{"compound": "amorphous SiO₂ with a free OH density of 1.4 nm⁻²", "system": "etch step (*O)Si(OH)3 + H2O(g) → *OH + Si(OH)4(g) (H2O breaking the last Si-O back bond; once the site has reacted with 2 H2O), Si center with Si-O distances of 1.62, 1.63, 1.63 and 1.64 Å before reaction, 1.64 Å bond cleaved, 1.45 nm² simulation cell", "method": "HSE06-D3(BJ)//r²SCAN+rVV10", "remark": "not checked against measurements; one patch of a glass that a learned potential made; one site of one small amorphous model; the surface is metastable, as it has a lower form", "adsorption energy before reaction (negative if bound) [eV]": -1.25, "reaction energy (from the separated reactants to the separated products) [eV]": 0.86, "reaction energy (from the separated reactants to the separated products, at the best site found) [eV]": 0.80, "reaction energy (from the separated reactants to the adsorbed products, before desorption) [eV]": -0.29, "desorption energy of the gaseous product [eV]": 1.15}
{"compound": "H-Si(111) surface with each top Si atom singly terminated", "system": "etch step (*Si)3Si(CH3) + HCl(g) → (*Si)2SiCl(CH3) + *SiH (HCl breaking the Si-Si back bond), cell area 1.15 nm²", "method": "HSE06-D3(BJ)//r²SCAN+rVV10 with a CCSD(T) cluster correction", "remark": "not checked against measurements", "adsorption energy before reaction (negative if bound) [eV]": -0.15, "reaction energy (from the separated reactants to the product) [eV]": 0.28}
{"compound": "H-Ge(111) surface with each top Ge atom singly terminated", "system": "etch step (*Ge)SiH2F + HF(g) → *GeH + SiH2F2(g) (HF breaking the last Si-Ge back bond), cell area 1.25 nm²", "method": "HSE06-D3(BJ)//r²SCAN+rVV10 with a CCSD(T) cluster correction", "remark": "not checked against measurements", "adsorption energy before reaction (negative if bound) [eV]": -0.26, "reaction energy (from the separated reactants to the separated products) [eV]": -1.15, "reaction energy (from the separated reactants to the adsorbed products, before desorption) [eV]": -1.28, "desorption energy of the gaseous product [eV]": 0.14}
{"compound": "β-Si₃N₄(0001) with NH₂ and NH coverages of 6.0 and 6.0 nm⁻²", "system": "etch step (*N)2(*NH)SiH + H2O(g) → (*N)2SiH(OH)···*NH2 (H2O adding across the Si-N back bond (to *NH)), cell area 1.50 nm²", "method": "r²SCAN+rVV10", "remark": "not checked against measurements", "adsorption energy before reaction (negative if bound) [eV]": -0.62}
{"compound": "Si₀.₅Ge₀.₅(100)-(2×1), with one Cl on each dimer atom", "system": "etch step Cl2(g) → Cl (held as an anion, near the surface but with no covalent bond to it) + Cl (on the site's own Ge and its neighbour Si), with the surface's Ge-Si (the named bond) parted (the first reaction of Cl2 near the Ge-Si dimer bond of (*Si)2(*SiCl)GeCl), near the site: one Si atom starts bonded to Cl at 2.04, Ge at 2.38, Ge at 2.39, Ge at 2.46 Å, 1.22 nm² cell", "method": "r²SCAN+rVV10", "remark": "not checked against measurements; one random arrangement of the alloy", "adsorption energy before reaction (negative if bound) [eV]": -0.20, "reaction energy (from the separated reactants to the product) [eV]": -0.28}
{"compound": "bare Pt(111)", "system": "reaction NH3 → NH2* + H* (dissociative adsorption), 1.07 nm² cell", "method": "RPBE//r²SCAN+rVV10", "remark": "not checked against measurements; its electronic state is in doubt", "adsorption energy before reaction (negative if bound) [eV]": -0.58, "reaction energy (from the separated reactants to the product) [eV]": 0.65, "reaction energy (from the separated reactants to the product, at the best site found) [eV]": 0.22}